DFT results

Task: estimate the HSE06 result for RbRhS2 (R3m).
Answer: effective mass of electrons 0.42 m_e

Task: estimate the LDA result for O4PtSe (Cmcm).
Answer: effective mass of electrons 0.49 m_e

Task: estimate the TASK result for Sr2CdBi2 (Cmc21).
Answer: effective mass of electrons 0.10 m_e

Task: estimate the PBEsol+D3(BJ) result for CSe2 (Pbcn) (remark: doubtful).
Answer: effective mass of electrons 1.44 m_e

Q: What does TM give for ordered Hf0.5Ti0.5NiSi (R3m) (-1.5% (0001) biaxial strain)?
A: The effective mass of electrons is 0.74 m_e.

Q: What does MVS give for Li2O (lithium oxide) (Pnma) (external pressure of 16 GPa)?
A: The effective mass of electrons is 1.11 m_e.

Task: estimate the PBEsol result for ordered Sn0.5Ge0.5O2 (P21/c).
Answer: effective mass of electrons 0.19 m_e

Task: estimate the SCAN result for C18H10F2N2 (P21/c) (remark: doubtful).
Answer: effective mass of electrons 2.70 m_e

Task: estimate the r2SCAN+rVV10 result for MnN2O2 (P-3m1) (remark: doubtful).
Answer: effective mass of electrons 1.58 m_e

Q: What does PBEsol give for Cu2BiSbS2F4 (Amm2)?
A: The effective mass of electrons is 0.44 m_e.

Q: What does vdW-DF-C09 give for Cl6NbRb (C2/m) (remark: doubtful)?
A: The effective mass of electrons is 1.45 m_e.

Q: What does r2SCAN+D3(BJ) give for C12H12N2Po2 (P-1) (remark: doubtful: the cell isn't fully relaxed)?
A: The effective mass of electrons is 0.62 m_e.